cyclo[C(CH2)CHCHCHCH] adsorbed on Rh(111)
functional: rev-vdW-DF2
shortest C–Rh bond length between adsorbate and surface: 2.11 Å
max. C-C bond length (adsorbate): 1.48 Å